r2SCAN+rVV10 run on α-cristobalite SiO2(101) surface with 4.9 single silanol groups per nm², gain peak (mostly the antisymmetric O-C stretch of CH bonded to two O) in the infrared difference spectrum (after less before, reacting groups only, field normal to the surface, 20 cm-1 line width) of the step O-HfCl3* + HCOOH → O-HfCl2(O2CH)* + HCl (earlier: HfCl4 binds at O-H and loses Cl as HCl), simulation cell of 1.6 nm² (remark: such values missed their lab check in r2SCAN+rVV10; the product may have lower forms) finished: ν̃_harm = 1586 1/cm